{"formula": "4H(b)-tantalum diselenide", "case": "I at the Se position (site 1 of 2), 1 in 24", "xc": "PBE+D3(BJ)", "unit cell dimension a [Å]": 3.447, "lattice parameter c [Å]": 24.75, "average distance from the dopant site to its 3 nearest neighbors [Å]": 2.884, "relative change in volume per atom [%]": 1.772}
{"formula": "GaAlO3", "sg": "R3, no. 146", "xc": "PBE", "unit cell dimension a [Å]": 4.996, "lattice parameter c [Å]": 13.64}